Calculated properties

According to DFT-r2SCAN, FeNi<sub>3</sub>P<sub>2</sub> (space group C2/c) has a cell parameter a of 6.945 Å, a b lattice parameter of 11.08 Å, a c lattice constant of 4.861 Å, a density ρ of 7.305 g/cm3, a mean NN distance of 2.161 Å and a conventional unit cell angle β of 134.4 °.
According to DFT-r2SCAN, substitutional antimony on the tin site in K<sub>2</sub>SrSnBr<sub>6</sub> (space group R3) (on 1 of 4 sublattice sites) has a cell parameter a of 8.097 Å, a c lattice constant of 19.92 Å, a doped-site bond distance d<sub>avg</sub>, averaged over the 6 nearest neighbours of 3.098 Å and a ΔV<sub>atom</sub>/V<sub>atom</sub> of -0.693 %.